{"formula": "ScAsSe2S", "sg": "P21/m", "xc": "r²SCAN+rVV10", "E_f [eV atom⁻¹]": -1.1}
{"formula": "Bi1 Li1 Te2", "sg": "R-3m", "xc": "HSE06", "E_f [eV atom⁻¹]": -0.6}
{"formula": "MgGeO3", "sg": "R3c", "xc": "r²SCAN+U", "E_f [eV atom⁻¹]": -2.4, "experiment": "MgGeO3 (phase not stated): formation enthalpy -1208.3 kJ/mol (298 K)"}
{"formula": "Cd1 Ga4 N4 O1", "sg": "R3m", "case": "spin-unpolarized", "xc": "r²SCAN", "E_f [eV atom⁻¹]": -0.7}
{"formula": "Li4UO2N2", "sg": "Im-3m", "xc": "HSE06", "E_f [eV atom⁻¹]": -1.7}
{"formula": "Ac2 Cu1 O4", "sg": "P4/nmm", "xc": "r²SCAN+U", "E_f [eV atom⁻¹]": -2.9}
{"formula": "CoSbTe", "sg": "P2/m", "xc": "r²SCAN", "E_f [eV atom⁻¹]": -0.1}
{"formula": "As3 Ti4", "sg": "I-43d", "xc": "PBEsol", "E_f [eV atom⁻¹]": -1.0}
{"formula": "Pt3 S2", "sg": "R-3m", "xc": "vdW-DF-cx", "E_f [eV atom⁻¹]": 0.2}
{"formula": "Al2 In2 Sn1 Te4", "sg": "P-4", "xc": "r²SCAN+rVV10", "E_f [eV atom⁻¹]": -0.4}
{"formula": "Mg1 Nb1 P5 Sc3", "sg": "P63mc", "xc": "r²SCAN", "E_f [eV atom⁻¹]": -1.3}
{"formula": "ordered Ga0.5Al0.5Bi", "sg": "I-42d", "xc": "r²SCAN+rVV10", "E_f [eV atom⁻¹]": 0.0}
{"formula": "AlH2SI3", "sg": "P21", "xc": "r²SCAN+rVV10", "E_f [eV atom⁻¹]": -0.5}
{"formula": "ordered Cd0.25Zn0.75Te", "sg": "P-43m", "xc": "HSEsol", "E_f [eV atom⁻¹]": -0.6}
{"formula": "K1 Mo1 O5 Sb1", "sg": "P21/c", "xc": "r²SCAN+rVV10", "E_f [eV atom⁻¹]": -2.0}
{"formula": "Ga2Al3B3O12", "sg": "P21/c", "xc": "r²SCAN", "E_f [eV atom⁻¹]": -2.7}